DFT results

Task: estimate the DFT-PBEsol result for Fe₇Co (#229) (+1% biaxial strain in the (001) plane).
Answer: magnetization M 2.2 Bohr magnetons per atom

Q: What does DFT-PBEsol give for TiNb₃Co₈ (#115)?
A: The a-axis lattice constant is 4.676 Å, the c-axis lattice parameter is 6.612 Å, the D_calc is 9.165 g/cc and the avg. NN distance r_NN is 2.459 Å.